## CuBO2(110) [I-42d, #122], d_slab = 6.1 Å
HSE06 results
calculated bandgap: 3.38 eV

## MgBa2F6, thin film exposing the (100) face, thickness ≈ 8 Å, indices referred to the ordered cell, Br substituted for the outermost F
HSE06 results
calculated bandgap: 5.49 eV

## IrMgP [P31m, #157], neutral O_i, 27 atoms per supercell, pure elements as reference
LDA results
remark: doubtful: it includes the strain energy of another functional's geometry
energy of formation: -0.90 eV

## zinc telluride, Re_Zn, on 1 of 16 sublattice sites
HSE06 results
remark: doubtful
calculated largest eigenvalue gap in the neighborhood of the Fermi level: 0.734 eV
experiment: undoped ZnTe (F-43m): band gap 2.2 eV (approximate)

## MoTa7(100) [I4/mmm, #139], d_slab = 6.9 Å
HSE06 results
remark: doubtful
electronic DOS in a window of about ±0.2 eV centered on the Fermi energy: 0.858 states/eV per atom

## LuYO3(0001) [R-3, #148], d_slab = 19.8 Å
HISS results
calculated bandgap: 4.05 eV

## CuSc2S(110) [Cmcm, #63], d_slab = 10.5 Å
PBEsol results
surface energy γ: 1.53 J/m^2

## AgZr2 [I4/mmm, #139], In_Ag, doped with 11.1% indium
PBEsol results
a: 3.182 Å
c: 12.22 Å
average distance from the impurity site to the 12 nearest atoms: 3.056 Å
atomic volume change ΔΩ/Ω_0: 0.633 %

## Ga3MnCa3Ge2, thin film exposing the (10-10) face, ≈12-Å-thick layer, indices in the ordered crystal's lattice basis
PBEsol results
calculated bandgap: 0.00 eV

## AlLa3O [Pm-3m, #221], N_O, on 1 of 8 sublattice sites
r2SCAN+D3(BJ) results
energy of substitution: 2.75 eV

## MoNbSe2Te2 [P-6m2, #187], neutral V_Nb, 24 atoms per supercell, pure elements as reference
LDA results
remark: doubtful: it includes the strain energy of another functional's geometry
energy of formation: 4.63 eV

## ordered AlP0.5As0.5 [P1, #1], Sb_As (site 4 of 4), on 1 of 8 sublattice sites
HSE06 results
calculated largest eigenvalue gap in the neighborhood of the Fermi level: 1.995 eV
calculated highest occupied to lowest unoccupied eigenvalue gap: 1.995 eV

## SnIn(11-20) [P-6m2, #187], d_slab = 4.9 Å
optPBE-vdW results
remark: doubtful: the cells may differ in a second way, such as a distortion that only some of them made, so their differences needn't come from the stated change
electron work function: 4.06 eV

## FeCuMnGe3 [Imma, #74]
PET-OMat-S (machine-learned potential) results
transverse wave speed c_T in a polycrystalline solid: 3.050 km s⁻¹
θ_D from the mean sound velocity: 409.7 K

## AlTiN2(11-20) [R-3m, #166], d_slab = 5.8 Å
PBEsol results
electron work function: 4.03 eV

## USbS [P4/nmm, #129], Pu_U, on 1 of 8 sublattice sites
PBEsol results
a: 4.003 Å
c: 8.228 Å
average distance from the impurity site to the 5 nearest atoms: 2.854 Å
atomic volume change ΔΩ/Ω_0: 0.438 %